DFT results

Q: What does r2SCAN+rVV10 give for the reaction MoCp2H2 → C10H11Mo* + H* (by C-H scission; MoCp2H2 = bis(cyclopentadienyl)dihydridomolybdenum) at a full inhibitor layer of butanethiol (bound by BuSH → C4H9S* + ½ H2; 5.9 per nm²), less one molecule per cell, on bare Mo(110) (1.54 nm² cell) (remark: not checked against measurements; the inhibitors move aside, over an unknown barrier)?
A: The reaction energy (from the separated reactants to the adsorbed products) is 0.29 eV.

Q: What does r2SCAN+rVV10//rev-vdW-DF2 give for isomerization of the cyclic adsorbate cyclo[CCHCHCHCH]* to ring-opened CHCHCHCHC* on Ru(101̄5) (remark: not checked against measurements)?
A: The reaction energy (each species adsorbed separately) is -0.16 eV.